Calculations on a C atom (in C5H7O2; bonded to 3 H and C; one of 2 alike) of reacted acetylacetone (enol) (split into C5H7O2 (on Ga) and H (on O)) on clean (010) surface of β-Ga2O3 (surface concentration Γ = 0.73 nm⁻²) with r2SCAN ΔSCF on r2SCAN+rVV10 geometries (remark: not checked against measurements; the surface is metastable, as it has a lower form; other products may be lower) yield a C 1s binding energy shift referenced to gas-phase 2,4-pentanedione (C bonded to 3 H and C), mean over 2 such atoms of 0.03 eV, an initial-state part of the C 1s shift (relative to C bonded to 3 H and C in gaseous Hacac, a mean over 2 such atoms) of 1.18 eV and a final-state (screening) part of the C 1s shift (relative to C bonded to 3 H and C in gaseous Hacac, a mean over 2 such atoms) of -1.15 eV.
Calculations on an As vacancy near the interface of Al2O3 on Ga-terminated GaAs(001) (7.6 Å into the GaAs from interface 1, the upper cation-terminated (001) face of GaAs against Al2O3, at a site bonded to 4 Ga) with hybrid DFT (HSE06) (remark: one site in one model; the defect moves or rebonds away from this site) yield a net spin magnetic moment in charge state -2 of 1 μB, a d(Ga–Ga), shortest across the vacancy in the -2 charge state of 2.51 Å and a Hirshfeld spin moment of the Ga atom carrying the most spin, charge state -2 of 0.20 μB.
Calculations on the fragmentation of adsorbed WO2 into adsorbed WO and one oxygen adatom on the Si-terminated (112) face of tetragonal WSi2 with silicon predeposited at an areal density of 16.9 atoms/nm² (slab area 1.24 × 10⁻¹⁴ cm² per cell) with optB88-vdW//rev-vdW-DF2 (remark: the same calculation in rev-vdW-DF2 missed its lab check on clean surfaces' barriers; the surface itself rearranges; the layer rearranges into a lower form than its reference; the layer has a lower arrangement that the search missed) yield an E_a,rev (from separately adsorbed products) of 1.07 eV.
Calculations on a Si dangling bond (backed by three Si) near the interface of Al2O3 on Si(001) (0.5 Å into the Si from interface 2, the lower (001) face of Si against Al2O3, total charge 0, reaction: Si-H → bare Si + H on a nearby anion) with r2SCAN + harmonic transition-state theory (remark: one path at one site in one model; only H's modes are counted; no tunnelling; the same calculation in HSE06 missed its lab check) yield a k_H/k_D for the forward reaction at 125 °C of 2.3, a k_H/k_D for the forward reaction at 400 °C of 1.8, a kinetic isotope effect on the reverse rate constant, k_H/k_D, at 125 °C of 4.5 and a kinetic isotope effect on the reverse rate constant, k_H/k_D, at 400 °C of 2.5.
With rev-vdW-DF2, we obtain for the band of the antisymmetric N-H stretch of weakly hydrogen-bonded NH2 bonded to Si (one mode per cell) at the reacting site after the step N-H* + Ru(EtCp)(dmpd) → N-Ru(EtCp)* + Hdmpd (dmpd = 2,4-dimethylpentadienyl) on (0001) surface of β-Si3N4 bearing 6.0 NH2 and 6.0 NH per square nanometer (computational cell 1.5 nm² in area) (remark: such values missed their lab check in r2SCAN+rVV10; the product may have lower forms) a harmonic frequency of 3486 cm⁻¹.
Calculations on the band of the O-H stretch of hydrogen-bonded OH bonded to Si (the lower in wavenumber of 2 such; one mode per cell) at the reacting site after the step Sn-O-H* + HfCl4 → Sn-O-HfCl3* + HCl (earlier: SnCl4 binds at O-H and loses Cl as HCl, then H2O replaces the grafted group's Cl with OH, releasing HCl (three times)) on hydroxylated α-cristobalite SiO2(101) (single silanols, 4.9 OH/nm²) (computational cell 1.6 nm² in area) with r2SCAN+rVV10 (remark: the product may have lower forms) yield a ⟨d⟩ of the stretching bonds of 0.972 Å, an interatomic force constant along the bond axis, from the Cartesian Hessian of 44.6 eV/Å² and a hydrogen-bonding distance r(H···O) of 1.90 Å.
With PBE0-D3(BJ) on r2SCAN+rVV10 geometries, we obtain for the reaction Si-N + HBr → Si-Br + H-N of one molecule with one Si-N bond in non-crystalline SiBCN with 8 atom % H (represented by Si28B24N54C8H10) (one representative bond, d(Si–N) = 1.69 Å, attacked Si bound to 3 N + 1 C, leaving N to 1 H + 2 Si, angles to the bond at N = 110°, 123°) (remark: the same calculation in r2SCAN+rVV10 missed its lab check on reaction energies; the glass is a bond-switching model; other bonds change too; this glass's gap and easiest reactions may be those of defects; the molecule splits at another bond first) a net reaction energy E_rxn (reference: molecule in vacuum and empty glass matrix, negative values favorable) of 3.22 eV.
Calculations on the aqueous equilibrium [Ba(H2O)9]²⁺ + C6H5O7³⁻ ⇌ [Ba(C6H5O7)(H2O)5]⁻ + 4 H2O (ligand, in any protonation state: citrate) with PBE0-D3(BJ)/SMD//B3LYP-D4 with no outer waters (remark: the same calculation in ωB97M-V/SMD missed its lab check; the method's mean absolute error on like measurements is 10.0 log units) yield a common logarithm of the equilibrium binding constant at 25 °C of 12.9.
With HSE06 on r2SCAN+rVV10 geometries, we obtain for polar orthorhombic (Pca21) Hf0.75Zr0.25O2 with Ge on 3.12% of the cation sites (stress-free, one quasi-random Hf23Zr8GeO64 cell, lowest unconstrained path found for polarization reversal in 32 formula units) a calculated band gap E_g (at the transition state) of 6.0 eV.
Calculations on an O atom (bonded to 3 Si at 1.75 to 1.87 Å; 1.7 Å from the defect's centre; 4.4 Å into the amorphous SiO2 from the interface) at an O vacancy (charge +2; 5.7 Å into the amorphous SiO2 from the interface) in a stack of orthorhombic Hf0.5Zr0.5O2(100) on amorphous SiO2 with HSE06 ΔSCF (remark: atoms' shifts narrowly missed their lab check; one small model of the interface; the alloy is an ordered stand-in; includes a wider rearrangement of the stack; includes this model's interface dipole) yield an O 1s core-level binding-energy shift relative to the mean line inside the defect-free orthorhombic Hf0.5Zr0.5O2 of 4.40 eV.
With DFT (r2SCAN), we obtain for an O-vacancy–2F complex near the interface of a HfSiO4 overlayer on Si(001) (located 0.4 Å into the amorphous HfSiO4 film from interface 1, the upper (001) silicon surface) (remark: one site in one model; not checked against measurements) an energy required to remove 2 F as free atoms, with the charge staying at 0 of 10.66 eV, an E_bind (positive = bound) referenced to 2 F atoms in vacuum, E_F = E_V of Si of 10.66 eV, an energy released on binding 2 free F atoms, E_F at mid-gap of Si of 10.66 eV and an energy released on binding 2 free F atoms, E_F = E_CBM of Si of 10.66 eV.
With r2SCAN on HSE06 geometries, we obtain for a pair made of a Ti dopant on a Hf site and Li at an interstitial site (Ti_{Hf}–Li_{i}) in baddeleyite-type hafnium(IV) oxide (charge -1, spin 1, about C1 symmetry, nucleus: O with 2 Hf at 2.00 to 2.02 Å and 1 Ti at 2.09 Å, 2.09 Å from the atom with the most spin) (remark: in a test radical the isotropic part was over 25% off the all-electron value) an isotropic ¹⁷O HFCC of 0.38 MHz and an A_dip(¹⁷O) (A∥ = A_iso + 2A_dip) of -0.73 MHz.
Calculations on the reaction Ti-O + HF → Ti-F + H-O of one molecule with one Ti-O bond in SrTiO3 glass (one 1.79 Å Ti–O bond chosen for a low transition state, attacked Ti bonded to 5 O, leaving O bonded to 2 Ti and 1 Sr at 106° and 157° to the bond, in the product) with r2SCAN+rVV10 (remark: a learned potential made the glass; other bonds change too; the molecule falls apart with no barrier; the attacked bond doesn't fully break) yield a Bader charge on the attacked Ti atom of 2.28 e, a Bader charge of the leaving oxygen of -1.31 e, a Bader effective charge of the F atom originating from the molecule of -0.81 e and a QTAIM charge of the transferred H atom of 0.64 e.
With r2SCAN on r2SCAN+rVV10 geometries, we obtain for a Si atom (in H7NSi3; bonded to 2 H and N, and to N of the surface; one of 2 alike) of reacted trisilylamine (split into H7NSi3 (on N) and 2 × H (on Al)) on bare AlN(10-10) (coverage 1.08 per nm²) (remark: other products may be lower) a Bader effective charge of silicon in the ground state of 2.85 e, a Bader atomic charge q(Si) in the core-hole final state, hole charge counted of 2.37 e and an extra electrons in the adsorbate's Bader volumes with the core hole relative to the ground state (overestimate of charge transfer) of 0.45.
Calculations on gaseous Pt(MeCp)(CH3)2F with ωB97X-D3(BJ) yield a magnitude of the dipole moment of 5.16 D.
With r2SCAN on HSE06 geometries, we obtain for interstitial Si in 4H-SiC (P63mc) (4H polytype, charge +1, spin 1/2, about C1 symmetry, nucleus: Si with 3 C at 1.84 to 1.86 Å and 6 Si at 2.31 to 2.36 Å, part of the defect, 2.36 Å from the atom with the most spin) (remark: this charge is never the stable one; probably depends on the cell's size; sensitive to the k-mesh; the isotropic part lacks core polarization) a ²⁹Si a_iso of -18.5 MHz and an axial component b of the ²⁹Si hyperfine tensor (A∥ = a + 2b) of -2.95 MHz.
With r2SCAN on HSE06 geometries, we obtain for an Y dopant on a Zr site (Y_{Zr}) in ZrSiO4 (zirconium(IV) silicate) (I41/amd) (charge +1, spin 1, about C1 symmetry, nucleus: Zr with 8 O at 2.06 to 2.31 Å, 7.08 Å from the atom with the most spin) (remark: the isotropic part lacks core polarization; in a test radical the isotropic part was over 25% off the all-electron value) an axial hyperfine parameter b of ⁹¹Zr (defined by A∥ = a + 2b) of 0.24 MHz.
Calculations on an O atom (bonded to 4 Zn; 3.97 Å from the defect) at interstitial H (charge +1; as a hydroxyl; nearest metals Zn at 2.4 Å, Zn at 2.4 Å, Zn at 2.5 Å, Zn at 2.7 Å and In at 2.7 Å) in a-InGaZnO (In:Ga:Zn = 1:1:4) with LAK on r2SCAN geometries (remark: such values missed their lab check; a learned potential made the glass) yield a C_Q (e²qQ/h) of ¹⁷O of 3.64 MHz.
Calculations on the reaction Si-CH3 + H2S → Si-SH + CH4 of one molecule with one Si-CH3 bond in low-k organosilicate glass (SiCOH) with a 1:3 CH3:Si ratio (Si30C10O55H30 supercell) (attack on Si bonded to 3 O and 1 C, cleaving one typical 1.84 Å bond to C that carries 3 H and 1 Si, at 107°, 113° and 114° to that bond) with PBE0-D3(BJ) on r2SCAN+rVV10 geometries (remark: not checked against measurements; the glass is a bond-switching model) yield an insertion energy of the intact molecule from the gas phase to a site beside the bond in the empty glass of -0.45 eV.
Calculations on a pair made of a Hf dopant on a Zr site and a Nb dopant on a Zr site (Hf_{Zr}–Nb_{Zr}) in monoclinic zirconium(IV) oxide (P21/c) (charge -1, spin 1, about C1 symmetry, nucleus: O with 2 Zr at 2.14 to 2.23 Å, 1 Hf at 2.19 Å and 1 Nb at 2.23 Å, 2.23 Å from the atom with the most spin) with hybrid DFT (HSE06) yield a smallest-magnitude principal value of the ¹⁷O hyperfine tensor of 1.49 MHz, an intermediate-magnitude principal value of the ¹⁷O hyperfine tensor of -1.76 MHz, an oxygen-17 hyperfine interaction tensor eigenvalue farthest from zero of 4.60 MHz and a core-polarisation term of the isotropic ¹⁷O HFCC of 1.09 MHz.
With RPBE//r2SCAN+rVV10, we obtain for the reaction N-Ga(NMe2)2* + NH3 → N-Ga(NH2)(NMe2)* + HNMe2 (co-reactant's ligand exchange; following N-H* + Ga(NMe2)3 → N-Ga(NMe2)2* + HNMe2; the grafted Ga is bonded to one NH and one NH2 of the surface) on GaN(10-10), with one NH2 on each top Ga and one H on each top N (0.99 nm² cell) (remark: not checked against measurements) a ΔE_ads of the pre-reaction complex (negative when bound) of -0.18 eV, a ΔE_rxn (separated reactants → separated products) of 0.21 eV, a reaction energy from separated reactants to separated products at the most favorable site found of -0.48 eV, a reaction energy ΔE from non-interacting reactants to adsorbed products, desorption not included of 0.07 eV and a volatile by-product desorption energy of 0.14 eV.
With LDA + Kubo-Greenwood on PBEsol geometries, we obtain for randomly placed Mg atoms on Al sites in RhAl (Pm-3m) (25.0 per 100 lattice sites, or 50% of the Al sites, atoms at rest, averaged over directions) (remark: the extrapolation to zero broadening is over 20% unsure) a residual electrical resistivity of 7.4 μΩ·cm and a concentration-normalised residual resistivity of the defects of 0.30 μΩ cm per % of sites.
With PBEsol on r2SCAN geometries, we obtain for one impact of a neutral 5 eV Cl atom on bare TiN(100) slab (impacting along the normal, in-plane distances 1.08 Å from the uppermost N and 1.12 Å from Ti 0.2 Å below the top, at 0 K, when the force on the projectile peaks) (remark: not checked against measurements; one trajectory, not a mean) a relative potential energy (reference: substrate at rest, projectile far from the surface) of 2.13 eV.
Calculations on Ar at the Σ13 (510)[001] STGB in bcc Mo (areal solute density 1/0.76 nm⁻²) with DFT-PBEsol (remark: the same calculation in r2SCAN missed its lab check) yield an E_seg,min (from a bulk Mo substitutional site, negative if bound) of -2.06 eV.
With PBEsol ΔSCF on HSE06 geometries, we obtain for a Ge atom (bonded to 1 F at 1.82 Å and 3 Ge at 2.42 to 2.58 Å; bonded to the added F; 0.8 Å into the Ge from the interface) at a Ge dangling bond (backed by three Ge) with added F (charge 0; at the interface) in a stack of HfO2/Ge(001) interface (remark: atoms' shifts narrowly missed their lab check; one small model of the interface) a ΔE_B(Ge 2p) referenced to the mean E_B inside the Ge without the defect of 0.66 eV, an initial-state part of ΔE_B(Ge 2p) w.r.t. the mean E_B of interior sites in the Ge with the defect absent of 0.44 eV and a Ge 2p final-state shift, referenced to the mean peak position in the interior of the pristine Ge of 0.22 eV.
Calculations on a Zn atom (bonded to 5 O; 3.40 Å from the defect) at an O vacancy (charge 0; the missing O was bonded to 1 In and 2 Zn; nearest metals Zn at 1.2 Å, In at 1.8 Å, Zn at 2.5 Å, Zn at 3.3 Å and Zn at 3.3 Å) in a-InGaZnO (In:Ga:Zn = 2:1:3) with LAK on r2SCAN geometries (remark: such values missed their lab check; a learned potential made the glass) yield a C_Q (e²qQ/h) of ⁶⁷Zn of -6.4 MHz.
With ωB97X-D3(BJ), we obtain for gaseous LaCp2Br⁺ (doublet, cation of: bromobis(cyclopentadienyl)lanthanum) a ZPVE of 4.569 eV.
With a mean-field microkinetic model on RPBE//rev-vdW-DF2 (worse than guessing on published processes), we obtain for thermal ALD of Ni on Ni(111) from NiCp2, then chd (doses: 10 Pa for 2 s then 100 Pa for 10 s, with 5 s purges, chd: 1,3-cyclohexadiene) (remark: this model missed its lab check; the model has no sink for the precursor's carbon, so any that stays limits growth; no growth of Ni; that may be false, as this functional puts deposition too far uphill) a net per-cycle Ni growth at 100 °C of 0.00 atoms/nm², a net per-cycle Ni growth at 200 °C of 0.00 atoms/nm², a net per-cycle Ni growth at 300 °C of 0.00 atoms/nm² and a net per-cycle Ni growth at 400 °C of 0.00 atoms/nm².
Calculations on a lone Zr adatom at a step of Ir(100) whose edge runs along a close-packed row with RPBE (remark: the same calculation in r2SCAN+rVV10 missed its lab check on metal adatoms) yield an E_ads(step foot) relative to the gas-phase atom (negative = exothermic) of -8.416 eV.
Calculations on a Ru dopant on a Zn site (Ru_{Zn}) in sphalerite (zinc monosulfide) with r2SCAN with HSE06 band edges (remark: less sure for a partly filled d or f shell; the host's gap may be too narrow) yield a trap level E_t − E_v (+1/+2) of 0.69 eV, a trap depth E_c − E_t (+1/+2) of 2.69 eV, a trap level E_t − E_v (0/+1) of 1.47 eV, a trap depth E_c − E_t (0/+1) of 1.91 eV, a trap level E_t − E_v (−1/0) of 2.20 eV and a trap depth E_c − E_t (−1/0) of 1.17 eV.
Calculations on cyclo[C(CHCH)CHCHCHCH] adsorbed on Ni/Si-terminated NiSi(010) (axes b < a < c) with rev-vdW-DF2 (remark: this method missed its lab check) yield a formation energy relative to CH4(g) and H2(g) of 6.59 eV.
With r2SCAN+rVV10, we obtain for the reaction Ti-O + NH3 → Ti-NH2 + H-O of one molecule with one Ti-O bond in TiSi2O6 glass (at one typical 1.79 Å bond of the attacked TiO4 unit, leaving O attached to 1 Si and 1 Ti, its other bond at 129° to this one) (remark: this method missed its lab check on reaction energies; a learned potential made the glass; other bonds change too; the search is unsure in glasses with a metal; the attacked bond doesn't fully break) a net reaction energy E_rxn (reference: molecule in vacuum and empty glass matrix, negative values favorable) of 0.28 eV.